Tl3TaSe6 (space group P1); r2SCAN meta-GGA; average volume per atom 31.6 Å3/atom